Computed values

Q: What does r2SCAN+rVV10 give for the reaction CH3* → CH2* + H* (decomposition of an adsorbed fragment; the group's H moves to a surface Si atom that is two bonds from its site, and its C atom bonds to a surface Si atom that is bonded to its site) at the two atoms of one dimer (Si-CH3 and Si-H) on otherwise clean Si(001)-2×1 (2.36 nm² cell) (remark: this method missed its lab check on barriers; a bare dimer is flat rather than buckled in some state; a state with two lone dangling bonds may have a lower, spin-polarized form)?
A: The activation barrier is 1.99 eV and the reverse barrier is 1.66 eV.